DFT results

HfZr2GeO8 in Pm was studied in PBE0@PBE, where its computed maximum bandgap in the neighbourhood of the Fermi energy equals 6.356 eV and its computed occupied-unoccupied gap equals 6.356 eV.